Calculated properties

Compound  Symmetry  Functional  Result
FeMo3S4  P-1  r2SCAN meta-GGA  d$_{NN}$(Fe–S) 2.36 Å; d$_{NN}$(Mo–S) 2.41 Å
r-BS  R-3m  r2SCAN+rVV10  smallest boron–boron separation d$_{min}$ 1.70 Å; d$_{NN}$(B–S) 1.95 Å
ZnGaAlS$_4$  I$\bar{4}$  r2SCAN meta-GGA  d$_{NN}$(Al–S) 2.26 Å; d$_{NN}$(Ga–S) 2.28 Å; d$_{NN}$(Zn–S) 2.34 Å
Y$_2$MgSe$_4$  Fd$\bar{3}$m  r2SCAN+rVV10  d$_{NN}$(Mg–Se) 2.59 Å; d$_{NN}$(Y–Se) 2.85 Å
ThAu$_2$Al$_2$  P4/nmm  r2SCAN meta-GGA  d$_{NN}$(Au–Al) 2.50 Å; d$_{NN}$(Th–Al) 3.34 Å
TiMoC$_2$  R3m  r2SCAN meta-GGA  d$_{NN}$(Ti–C) 2.11 Å; d$_{NN}$(Mo–C) 2.15 Å
Ca$_2$PtRhO$_6$  C2/m  r2SCAN meta-GGA  d$_{NN}$(Rh–O) 1.95 Å; d$_{NN}$(Pt–O) 2.00 Å; d$_{NN}$(Ca–O) 2.32 Å
PtSnS$_4$  P2/m  r2SCAN+rVV10  d$_{NN}$(Pt–S) 2.40 Å; d$_{NN}$(Sn–S) 2.54 Å
BiRuO$_4$  Cmcm  r2SCAN meta-GGA  d$_{NN}$(Ru–O) 1.86 Å; d$_{NN}$(Bi–O) 2.27 Å
CeRu4P12  Im-3  r2SCAN meta-GGA  smallest phosphorus–phosphorus separation d$_{min}$ 2.31 Å; d$_{NN}$(Ru–P) 2.35 Å; d$_{NN}$(Ce–P) 3.10 Å
MnGa$_2$TeSe$_3$  P1  r2SCAN+rVV10  d$_{NN}$(Ga–Se) 2.42 Å; d$_{NN}$(Mn–Se) 2.53 Å; d$_{NN}$(Ga–Te) 2.60 Å
Ba2AgTeO6  I4/m  r2SCAN meta-GGA  d$_{NN}$(Te–O) 1.92 Å; d$_{NN}$(Ag–O) 2.17 Å; d$_{NN}$(Ba–O) 2.80 Å
Ba$_3$CaPdO$_6$  R$\bar{3}$c  r2SCAN meta-GGA  d$_{NN}$(Pd–O) 2.06 Å; d$_{NN}$(Ca–O) 2.35 Å; d$_{NN}$(Ba–O) 2.69 Å
ThAl$_4$C$_4$  I4/m  r2SCAN meta-GGA  d$_{NN}$(Al–C) 1.98 Å; d$_{NN}$(Th–C) 2.76 Å
MoSeS (molybdenum sulfide selenide)  P$\bar{3}$m1  r2SCAN+rVV10  d$_{NN}$(Mo–S) 2.41 Å; d$_{NN}$(Mo–Se) 2.52 Å
Al2GeO5  Pnnm  r2SCAN meta-GGA  d$_{NN}$(Ge–O) 1.72 Å; d$_{NN}$(Al–O) 1.81 Å